Calculated properties

At the OFR2 level, STe5Zn6 [P31m] (remark: doubtful: it includes the strain energy of another functional's geometry) shows a mixing energy relative to ZnTe and ZnS in the P63mc structure of 20.14 meV atom⁻¹.